glassy InGaZnO4, In atom (neighbours O at 2.10, 2.12, 2.15, 2.23 and 2.36 Å; nearest metal Ga at 3.05 Å; 2.17 Å from the defect) with the most spin in its sphere at an O vacancy (charge +1; the missing O was bonded to 3 In and 1 Ga; nearest metals In at 2.1 Å, In at 2.2 Å, In at 2.3 Å, Ga at 2.3 Å and Ga at 3.3 Å) | LAK on r²SCAN geometries (remark: not checked against measurements; a learned potential made the glass; it may ionize in a larger cell; the isotropic part lacks core polarization; this form is never the stable one in HSE06) | A_iso(¹¹⁵In) 1717 MHz | principal value of A(¹¹⁵In) with the smallest magnitude 1665 MHz | ¹¹⁵In hyperfine interaction along the principal axis of second-strongest coupling 1668 MHz | ¹¹⁵In hyperfine coupling tensor principal component (largest in magnitude) 1818 MHz